Task: estimate the r²SCAN+rVV10 result for Sr2SnSe4 (space group Ama2).
Answer: magnetic moment 0.00 Bohr magnetons per atom

Q: What does DFT (r2SCAN) give for LiPd$_{6}$Zn$_{2}$ (space group P4$_{2}$/mnm)?
A: The magnetic moment is 0.00 Bohr magnetons per atom.

Task: estimate the DFT (r2SCAN) result for LiCu$_{3}$S$_{3}$ (space group R3m).
Answer: magnetic moment 0.00 Bohr magnetons per atom

Q: What does DFT (r2SCAN) give for Sc$_{4}$Al$_{3}$C$_{6}$ (space group P6$_{3}$/mmc) (remark: the magnetic order is undecided)?
A: The magnetic moment is 0.00 Bohr magnetons per atom.